According to r2SCAN+rVV10, initially bare Cu(111), after adsorbing 6.1 S per nm² (0.66 nm² cell) (remark: from a provisional projection) has an average per-bond ICOHP of a 3-fold copper-coordinated sulfur adatom at an fcc site (S–Cu bonds) of -2.41 eV and a mean sulfur–copper bond order from ICOBI for added sulfur bound to 3 copper atoms in a face-centered cubic hollow site of 0.36.